compound & symmetry & functional & result \\
\hline
TiMnCoGa & Pmmm & r²SCAN & Ti 3d orbital occupancy per atom 3.0; normalized first moment of the occupied Ti 3d projected density of states about E$_F$ -2.00 eV; Mn 3d orbital occupancy per atom 5.8; normalized first moment of the occupied Mn 3d projected density of states about E$_F$ -2.25 eV; Co 3d orbital occupancy per atom 7.8; normalized first moment of the occupied Co 3d projected density of states about E$_F$ -2.30 eV \\
beta-LaSc$_3$(BO$_3$)$_4$ & - & r²SCAN & B 2p orbital occupancy per atom 1.0; B 2p-band center vs. VBM (occupied states) -4.51 eV; O 2p orbital occupancy per atom 4.9; O 2p-band center vs. VBM (occupied states) -2.82 eV \\
BiZnVO$_5$ & #14 & r²SCAN & Bi 6s orbital occupancy per atom 1.7; Bi 6s-band center vs. VBM (occupied states) -7.84 eV; Bi 6p orbital occupancy per atom 1.3; Bi 6p-band center vs. VBM (occupied states) -3.27 eV; Zn 3d orbital occupancy per atom 9.9; Zn 3d-band center vs. VBM (occupied states) -4.10 eV \\
K$_3$Bi$_2$NpS$_6$ & #12 & r2SCAN+rVV10 & K 3p orbital occupancy per atom 6.0; K 3p-band center vs. VBM (occupied states) -14.33 eV; Bi 6s orbital occupancy per atom 2.0; Bi 6s-band center vs. VBM (occupied states) -10.81 eV; Bi 6p orbital occupancy per atom 2.1; Np 6d orbital occupancy per atom 1.9 \\